DFT results

CoRuWTe6 (Pnma)
functional: r2SCAN+rVV10
E_f: -0.1 eV atom⁻¹

ZrWO5 (P2_1/c)
functional: r2SCAN
net spin moment: 0.0 μB/atom

BeMn2TeF4 (P-4)
functional: HSE06
HSE06 mean altermagnetic band splitting: 0.427 eV

Co2NiSi (I-4m2)
functional: r2SCAN
V/N: 11 Å³/atom

W6Mn23 (R-3m)
functional: r2SCAN
net spin moment: 0.2 μB/atom

Co2CuGe3 (P2_1/c)
functional: r2SCAN
formation energy with respect to competing phases: 36 meV/atom
E_coh: 4.20 eV atom⁻¹
density of states at the Fermi energy: 0.16 per eV per atom

(NH4)3Cu4F11 (C2)
functional: r2SCAN+U
maximum magnetic moment on an individual atom: 0.80 μB
magnetic polarization J: 0.00 T
FM stabilisation energy against the most favourable competing order: -12 meV per magnetic atom

LiScGeS4 (Cmcm)
functional: G0W0 with the Wannier-Mott model (from r2SCAN)
remark: with the binding by the Wannier-Mott model
lowest direct exciton energy (G0W0+BSE): 1.48 eV

C2F4 (P2_1/c)
functional: optB86b-vdW
calculated density: 2.19 g cm⁻³
formation energy with respect to competing phases: 392 meV/atom

GeV2S5 (P-4m2)
functional: r2SCAN+rVV10
calculated E_gap: 0.2 eV

LaYCrO6 (P1)
functional: r2SCAN
calculated density: 4.96 g cm⁻³
formation energy with respect to competing phases: 22 meV/atom
E_coh: 6.18 eV atom⁻¹

CoInTeO5 (P-1)
functional: r2SCAN+U+rVV10
calculated smallest direct band-gap energy Eg,dir: 1.66 eV